| formula | symmetry | functional | RI at 589 nm |
|---|---|---|---|
| ZnIrTeO$_{6}$ | P$\bar{3}$1c | r²SCAN shifted to the HSE06 gap | 1.61 |